First-principles data

Task: estimate the dielectric-dependent range-separated hybrid r2SCAN result for F on N's site in free-standing monolayer h-BN (remark: the conduction band edge is a weakly bound state; a charge is only barely stable; such values missed their lab check).
Answer: (2+/1+) level's depth below the conduction band minimum 6.54 eV and (1+/0) level's depth below the conduction band minimum 6.41 eV

Task: estimate the HSE result for Mo-site Y in 2H-molybdenum disulfide (space group P6₃/mmc, #194) (remark: not checked against measurements).
Answer: (1-/2-) level's depth below the conduction band minimum 0.48 eV

Task: estimate the HISS result for F on O's site in amorphous In-Ga-Zn oxide (In:Ga:Zn = 1:4:1) (at an O site originally bonded to Ga at 1.81 Å, Ga at 1.93 Å, Ga at 1.94 Å) (remark: a learned potential made the glass; not checked against measurements; one site in one model; one of its charges may have a lower form; the ion has left its site, so it's more like an interstitial near a neutral vacancy).
Answer: (1+/1-) level's depth below the conduction band minimum -0.17 eV

Q: What does DD-PBE0 give for O interstitial in amorphous Ga₂O₃ (at a site where it rests at charge 0 as a peroxide ion, with O bonded to Ga at 1.93 Å, Ga at 1.95 Å, and O bonded to Ga at 1.93 Å) (remark: a learned potential made the glass; not checked against measurements, and a related check on crystals missed; a single hole may be bound too weakly; one site in one model; includes a lasting rearrangement of the glass)?
A: The (0/1-) level's depth below the conduction band minimum is 1.84 eV, the (1-/2-) level's depth below the conduction band minimum is 2.50 eV and the (1-/2-) level relative to the valence band maximum is 2.47 eV.

Q: What does HSE give for Pb-site Mg in orthorhombic lead zirconate (on the 4g site with 4 O neighbours at a mean 2.50 Å) (remark: the carriers may be the host's own; the host's gap is unsure)?
A: The (0/2-) level's depth below the conduction band minimum is 0.42 eV.

Q: What does DD-PBE0 give for hydrogen interstitial (H_i) in a-In-Si-Zn-O with In:Si:Zn = 3:1:2 (145-atom sample no. 6) (remark: a learned potential made the glass; not checked against measurements)?
A: The conduction band minimum minus the (+1/-1) transition level from the lowest formation energy over sites in each charge state (only the hydride included for -1) is -0.26 eV and the E_CBM − ε(+1/-1), each charge state in its own ground-state site is 0.12 eV.

Q: What does HSE06 (relaxed in HSE06) give for self-trapped holes (a peroxide at charge +2) in amorphous In-Ga oxide (In:Ga = 1:5) (on atoms within a few Å of an O site at the top of the valence band, originally bonded to Ga at 1.77 Å, Ga at 1.78 Å) (remark: a learned potential made the glass; not checked against measurements, and a related check on crystals missed; one site in one model)?
A: The (2+/0) level's depth below the conduction band minimum is 2.05 eV, the (2+/1+) level's depth below the conduction band minimum is 1.79 eV, the (1+/0) level's depth below the conduction band minimum is 2.31 eV, the (2+/0) level relative to the valence band maximum is 1.10 eV, the (2+/1+) level relative to the valence band maximum is 1.36 eV and the (1+/0) level relative to the valence band maximum is 0.84 eV.

Task: estimate the DD-PBE0 result for oxygen interstitial (O_i) in a-In-Ga-Zn-O with In:Ga:Zn = 2:1:2 (at a site where it rests at charge 0 as a peroxide ion, with O bonded to Ga at 2.12 Å, In at 2.23 Å, and O bonded to Ga at 1.94 Å, Zn at 1.97 Å) (remark: a learned potential made the glass; not checked against measurements, and a related check on crystals missed; a single hole may be bound too weakly; one site in one model; includes a lasting rearrangement of the glass).
Answer: (0/1-) level's depth below the conduction band minimum 0.89 eV, (1-/2-) level's depth below the conduction band minimum 1.75 eV, (0/1-) level relative to the valence band maximum 2.32 eV and (1-/2-) level relative to the valence band maximum 1.46 eV

Task: estimate the DD-PBE0 result for substitutional N at the O site in a-InGaZnO with In:Ga:Zn = 4:1:1 (at an O site originally bonded to In at 2.04 Å, In at 2.09 Å, In at 2.12 Å) (remark: a learned potential made the glass; not checked against measurements, and a related check on crystals missed; one site in one model).
Answer: (1+/1-) level's depth below the conduction band minimum 0.49 eV

Q: What does HSE give for W on Nb's site in B-Nb2O5 (space group C2/c) (remark: spin-orbit coupling matters here, and is left out; less sure for a partly filled d or f shell; a lower state may be missing; the host's gap is unsure)?
A: The (1+/0) level's depth below the conduction band minimum is 0.48 eV.

Task: estimate the DD-RSH-CAM result for O in an interstitial position in orthorhombic germanium selenide (remark: a lower state may be missing; a charge may not be stable; this method missed its lab check).
Answer: (0/2-) level's depth below the conduction band minimum 0.22 eV

Task: estimate the HSE result for oxygen interstitial (O_i) in a-In-Ga-Zn-O with In:Ga:Zn = 5:1:6 (at a site where it rests at charge 0 as a peroxide ion, with O bonded to Zn at 1.97 Å, Zn at 1.99 Å, and O bonded to In at 2.15 Å, In at 2.24 Å) (remark: a learned potential made the glass; not checked against measurements, and a related check on crystals missed; the RPA puts such levels lower in energy; one site in one model; includes a lasting rearrangement of the glass).
Answer: (0/2-) level's depth below the conduction band minimum 0.61 eV

Task: estimate the HISS result for hydrogen interstitial (H_i) in a-In-Hf-Zn-O with In:Hf:Zn = 3:1:2 (mean over samples) (remark: a learned potential made the glass; not checked against measurements; some of its traps are shallow in r2SCAN, and may ionise in a larger cell).
Answer: E_CBM − ε(+1/-1), each charge state in its own ground-state site 0.00 eV

Task: estimate the r²SCAN result for oxygen interstitial (O_i) in a-In-Ga-Zn-O with In:Ga:Zn = 2:1:1 (at a site where it rests at charge 0 as a peroxide ion, with O bonded to Ga at 2.01 Å, In at 2.18 Å, and O bonded to In at 2.20 Å, In at 2.21 Å, In at 2.60 Å) (remark: a learned potential made the glass; not checked against measurements, and a related check on crystals missed; the RPA puts such levels lower in energy; one site in one model; includes a lasting rearrangement of the glass).
Answer: (0/2-) level's depth below the conduction band minimum 0.65 eV

Q: What does HSE06 (relaxed in HSE06) give for interstitial H in amorphous Sn-Zn oxide (Sn:Zn = 1:2) (mean over sites) (remark: a learned potential made the glass; not checked against measurements; the RPA puts such levels lower in energy; some of its traps are shallow in r2SCAN, and may ionise in a larger cell)?
A: The (1+/1-) level's depth below the conduction band minimum is -0.49 eV, the thermodynamic transition level ε(+1/-1) measured downwards from the CBM, after any downhill hop in each charge state is -0.51 eV and the (+1/-1) CTL below the CBM (hydridic H only at charge -1) is -0.82 eV.

Q: What does DD-PBE0 give for interstitial H in amorphous In2O3 (in cells of 150 atoms) (150-atom sample no. 1) (remark: a learned potential made the glass; not checked against measurements)?
A: The conduction band minimum minus the (+1/-1) transition level from the lowest formation energy over sites in each charge state (only the hydride included for -1) is -1.25 eV and the E_CBM − ε(+1/-1), each charge state in its own ground-state site is -0.65 eV.

Q: What does HSE06 (relaxed in HSE06) give for substitutional F on the O site in amorphous Ga-Zn-O (Ga:Zn = 1:1) (at an O site originally bonded to Ga at 1.83 Å, Ga at 1.84 Å, Zn at 1.98 Å) (remark: a learned potential made the glass; not checked against measurements; one site in one model; one of its charges may have a lower form; includes a lasting rearrangement of the glass)?
A: The (1+/1-) level's depth below the conduction band minimum is -0.13 eV.

Task: estimate the r²SCAN result for amorphous indium germanium oxide (In:Ge = 5:1 in atomic ratio) with interstitial hydrogen (mean over samples) (remark: a learned potential made the glass; not checked against measurements; the RPA puts such levels lower in energy; some of its traps are shallow in r2SCAN, and may ionise in a larger cell).
Answer: E_CBM − ε(+1/-1), each charge state in its own ground-state site -0.94 eV

Task: estimate the HSE result for hydrogen interstitial (H_i) in a-In-Ga-Mg-O with In:Ga:Mg = 1:1:1 (154-atom sample no. 6) (remark: a learned potential made the glass; not checked against measurements; the RPA puts such levels lower in energy).
Answer: conduction band minimum minus the (+1/-1) transition level from the lowest formation energy over sites in each charge state (only the hydride included for -1) -0.47 eV and E_CBM − ε(+1/-1), each charge state in its own ground-state site 0.04 eV

Q: What does DD-RSH-CAM give for Mo in an interstitial position in α-quartz germanium dioxide (remark: a lower state may be missing; less sure for a partly filled d or f shell; the host's gap may be too wide; this method missed its lab check)?
A: The (3+/1+) level's depth below the conduction band minimum is 3.43 eV.

Q: What does DD-RSH-CAM give for Au on As's site in As2Se3 (space group C2/m) (on the 4i site with 3 Se neighbours at a mean 2.47 Å) (remark: a lower state may be missing; spin-orbit coupling matters here, and is left out; less sure for a partly filled d or f shell; a charge may not be stable; this method missed its lab check)?
A: The (2+/1+) level's depth below the conduction band minimum is 0.78 eV and the (1+/0) level's depth below the conduction band minimum is 0.70 eV.

Q: What does HSE give for amorphous gallium zinc oxide (Ga:Zn = 2:1 in atomic ratio) with interstitial oxygen (at a site where it rests at charge 0 as a peroxide ion, with O bonded to Ga at 1.96 Å, Zn at 2.02 Å, and O bonded to Zn at 1.98 Å, Ga at 1.98 Å) (remark: a learned potential made the glass; not checked against measurements, and a related check on crystals missed; a single hole may be bound too weakly; one site in one model; includes a lasting rearrangement of the glass)?
A: The (0/1-) level's depth below the conduction band minimum is 1.17 eV, the (1-/2-) level's depth below the conduction band minimum is 2.17 eV, the (0/1-) level relative to the valence band maximum is 1.97 eV and the (1-/2-) level relative to the valence band maximum is 0.97 eV.

Task: estimate the HISS result for amorphous indium titanium oxide (In:Ti = 5:1 in atomic ratio) with interstitial hydrogen (155-atom sample no. 6) (remark: a learned potential made the glass; not checked against measurements).
Answer: conduction band minimum minus the (+1/-1) transition level from the lowest formation energy over sites in each charge state (only the hydride included for -1) -0.63 eV and E_CBM − ε(+1/-1), each charge state in its own ground-state site -0.23 eV

Task: estimate the r²SCAN result for amorphous indium zinc oxide (In:Zn = 2:1 in atomic ratio) with interstitial oxygen (at a site where it rests at charge 0 as a peroxide ion, with O bonded to In at 2.21 Å, In at 2.37 Å, and O bonded to In at 2.18 Å, In at 2.18 Å) (remark: a learned potential made the glass; not checked against measurements, and a related check on crystals missed; a single hole may be bound too weakly; one site in one model; includes a lasting rearrangement of the glass).
Answer: (0/1-) level's depth below the conduction band minimum 0.07 eV, (1-/2-) level's depth below the conduction band minimum 0.77 eV, (0/1-) level relative to the valence band maximum 0.84 eV and (1-/2-) level relative to the valence band maximum 0.14 eV